Computed values

Calculations on Ag2MnSiSe4 (space group Pmn21) with r2SCAN meta-GGA yield a shear modulus of 14 GPa and an elastic modulus of 38 GPa.

With r2SCAN meta-GGA, we obtain for orthorhombic Ti6MnRu5 (space group Immm, #71) a shear modulus of 113 GPa and an elastic modulus of 290 GPa.

With r2SCAN meta-GGA, we obtain for L12 Fe3Ga a shear modulus of 60 GPa and an elastic modulus of 161 GPa.

With r2SCAN meta-GGA, we obtain for hexagonal Zr5Sn3O (space group P6_3/mcm, #193) a shear modulus of 67 GPa and an elastic modulus of 172 GPa.

Calculations on trigonal FeNi8 (space group P-31m, #162) with r2SCAN meta-GGA yield a shear modulus of 105 GPa and an elastic modulus of 271 GPa.

Calculations on Ba2Zn(PO4)2 (space group C2/m) with r2SCAN meta-GGA yield a shear modulus of 23 GPa and an elastic modulus of 62 GPa.

With r2SCAN meta-GGA, we obtain for orthorhombic In2CrS4 (space group Imma, #74) a shear modulus of 24 GPa and an elastic modulus of 65 GPa.

With r2SCAN meta-GGA, we obtain for monoclinic MgSn2O5 (space group C2/c, #15) a shear modulus of 75 GPa and an elastic modulus of 193 GPa.

Calculations on orthorhombic TiSn2 (space group Fddd, #70) with r2SCAN meta-GGA yield a shear modulus of 38 GPa and an elastic modulus of 96 GPa.

Calculations on rhombohedral ordered Hf0.75Ti0.25N (space group R-3m, #166) with r2SCAN meta-GGA yield a shear modulus of 175 GPa and an elastic modulus of 434 GPa.

With r2SCAN meta-GGA, we obtain for orthorhombic CuAsS (space group Pbcn, #60) a shear modulus of 34 GPa and an elastic modulus of 89.5 GPa.

With r2SCAN meta-GGA, we obtain for CsN2 (space group Immm) a shear modulus of 8 GPa and an elastic modulus of 21 GPa.

Calculations on monoclinic La2Mo3O12 (lanthanum(III) molybdate) (space group C2/c, #15) with r2SCAN+U yield a shear modulus of 29 GPa and an elastic modulus of 74 GPa.

With r2SCAN meta-GGA, we obtain for Cd3BeS4 (space group I-42m) a shear modulus of 25 GPa and an elastic modulus of 66 GPa.

Calculations on tetragonal Tb5GeSi2 (space group I4/mcm, #140) with r2SCAN meta-GGA yield a shear modulus of 33.7 GPa and an elastic modulus of 87 GPa.

Calculations on Zn3(AsO4)2·4H2O (space group P-1) with r2SCAN+rVV10 yield a shear modulus of 26 GPa and an elastic modulus of 67 GPa.